Simulation summary

[r2SCAN meta-GGA] monoclinic Hf₃S₄Se₂ [Cm], atomically thin sheet, layer count 1: ionisation energy = 6.17 eV
[DFT (PBEsol)] γ-CuTi-type AgTi(100) surface, 5.7 Å thick layer: surface energy = 1.84 J m⁻²